Simulation summary

Within DFT-r2SCAN, AgCoTe2 (R-3m, No. 166) is found to have an a of 3.801 angstrom, a unit-cell parameter c of 23.87 angstrom, a theoretical density of 7.038 g/cm3, an average nearest-neighbor distance of 2.584 angstrom and a mean bond length at the Co site for 6-fold coordination of 2.554 angstrom. the (0 1 0) Cs2LiSb surface (Cmcm, No. 63) (8.7 Å film) was studied in DFT-HSE06, where its calculated VBM–CBM gap equals 0.66 eV. Within SevenNet-0 (machine-learned potential), lithium on the aluminum site in Pd2Al (Pnma, No. 62) (1 in 8) is found to have a substitution energy of 1.06 eV. Within HSE03, a slab model of the (100) surface of YMn2GeSi (about 8 Å thick, with Cr for the outermost Mn) is found to have a density of states within about 0.2 eV of the Fermi energy of 0.534 states/eV per atom, a spin polarisation near the Fermi level of 12.49 % and a largest on-site spin moment of 3.475 Bohr magnetons. Within PBEsol+SOC, the (110) surface of CrCoB (Fmmm) (3.5 Å film) (remark: doubtful) is found to have a net magnetization of 0.61 μB per atom. Within DFT-HSE06, neutral antisite tantalum on the titanium sublattice in TiTaB3 (Cmcm, No. 63) (50-atom cell, from the pure elements) (remark: doubtful: it includes the strain energy of another functional's geometry) is found to have a ΔEf of 0.78 eV. A neutral indium vacancy in Ti4ZnInN2 (P-6m2, No. 187) (32-atom cell, from the pure elements) was studied in r2SCAN+D3(BJ), where its ΔEf equals 2.46 eV. Within DFT-HSE06, Sn substituting for Ga (12-fold site) in AgGa6 (P4/mmm) (1 in 24) is found to have a density of states within about 0.4 eV of the Fermi energy of 0.334 states/eV per atom.